{"formula": "Fe6CoAl", "sg": "P4/mmm", "case": "(001) surface", "xc": "RPBE", "Ead of O using RPBE [eV]": -0.77}
{"formula": "Fe5Ge", "sg": "P-3m1", "case": "(0001) surface", "xc": "RPBE", "Ead of O using RPBE [eV]": -0.169}